First-principles data

Calculations on IKNiO6 (P312) with DFT (PBEsol) yield an incompressibility of 59 GPa.
With DFT (PBEsol), we obtain for O6ScTaTi (P-31c) an incompressibility of 183 GPa.
Calculations on Al2Au2Mg2Sr (R-3m) with hybrid DFT (HSE06) yield an incompressibility of 58 GPa.
With DFT (PBEsol), we obtain for ordered Ga0.5Al0.5N (C2/m) an incompressibility of 152 GPa.
Calculations on Ga2La (Fd-3m) with DFT (PBEsol) yield an incompressibility of 74 GPa.
Calculations on ordered Hf0.5Zr0.5S1.5Se0.5 (Pm) with r²SCAN+D3(BJ) yield an incompressibility of 37 GPa.
Calculations on D0a MoNi3 with hybrid DFT (HSE06) yield an incompressibility of 256 GPa.
With DFT (PBEsol), we obtain for Na2YScTe4 (P2/m) an incompressibility of 34 GPa.
With PET-OMat-S (machine-learned potential), we obtain for Be3S6SeZn4 (R3m) an incompressibility of 75 GPa.
With EAM (force field), we obtain for FeCo2Ni (P4/mmm) an incompressibility of 161 GPa.
Calculations on Ge6Se5Te (C2/m) with PET-MAD-S 1.6 (machine-learned potential) yield an incompressibility of 41 GPa.
With SevenNet-l3i5 (machine-learned potential), we obtain for Hf2Rh2Zn (Immm) an incompressibility of 165 GPa.